- H_i in amorphous Ga$_{2}$O$_{3}$, 180-atom model no. 1: HSE06 + transition-state theory with r2SCAN prefactors (remark: a learned potential made the glass; the activation energy is too high, to judge by measurements) activation energy of the defect's diffusivity (charge +1, 100 to 400 °C) 1.45 eV, log10 of the diffusivity's Arrhenius prefactor in cm²/s (charge +1, 100 to 400 °C) -0.2